crystal, symmetry, method, bulk modulus [GPa]
TiPt6Zn, P4/mmm, r2SCAN, 247
Dy2OsB6, Pbam, r2SCAN, 220